Calculated properties

| compound | symmetry | theory | Bader partial charge averaged over Zr sites [e] | Bader partial charge averaged over Ru sites [e] | Bader partial charge averaged over Te sites [e] |
|---|---|---|---|---|---|
| hexagonal Zr₆RuTe₂ | P-62m | DFT-r2SCAN | 0.97 | -2.45 | -1.69 |